Calculated properties

crystal; case; theory; remark; result
gaseous BeMe2; name: dimethylberyllium; PBE0-D3(BJ)//ωB97X-D3(BJ); not checked against measurements; "VIE 10.29 eV; adiabatic ionization energy 9.80 eV"
gaseous WF5(OEt); name: ethoxopentafluorotungsten; r²SCAN-D4//ωB97X-D3(BJ); not checked against measurements; "VIE 11.67 eV; vertical electron affinity (VEA) 1.42 eV; EA_ad 2.00 eV; anion VDE 2.51 eV"
gaseous MoHF3; name: trifluorohydridomolybdenum; ωB97M-V//ωB97X-D3(BJ); not checked against measurements; "VIE 9.94 eV; adiabatic ionization energy 9.56 eV; vertical electron affinity (VEA) 0.63 eV; EA_ad 1.49 eV; anion VDE 2.56 eV"
gaseous TaHF3; name: trifluorohydridotantalum; r²SCAN-D4//ωB97X-D3(BJ); not checked against measurements; "VIE 8.47 eV; adiabatic ionization energy 7.60 eV; vertical electron affinity (VEA) 0.42 eV; EA_ad 1.01 eV; anion VDE 1.82 eV"
gaseous NbOBr2; name: dibromooxoniobium; ωB97M-V//ωB97X-D3(BJ); not checked against measurements; "VIE 8.94 eV; adiabatic ionization energy 8.59 eV; vertical electron affinity (VEA) 2.05 eV; EA_ad 2.34 eV; anion VDE 2.57 eV"
gaseous AlCl(OiPr); name: chloro(isopropoxo)aluminium; B2GP-PLYP-D3(BJ)//ωB97X-D3(BJ); not checked against measurements; "VIE 8.35 eV; adiabatic ionization potential with rearrangement of the cation 7.10 eV; vertical electron affinity (VEA) 1.29 eV; EA_ad 1.89 eV; anion VDE 2.39 eV"
gaseous ReO2Cl2; name: dichlorodioxorhenium; CCSD(T)//ωB97X-D3(BJ); not checked against measurements; "VIE 9.17 eV; adiabatic ionization energy 8.80 eV; vertical electron affinity (VEA) 2.46 eV; EA_ad 2.91 eV; anion VDE 3.17 eV"
gaseous In(OAc); name: (acetato)indium; ωB97M-V//ωB97X-D3(BJ); not checked against measurements; "VIE 8.99 eV; adiabatic ionization energy 8.79 eV; vertical electron affinity (VEA) 0.12 eV; EA_ad 0.19 eV; anion VDE 0.37 eV"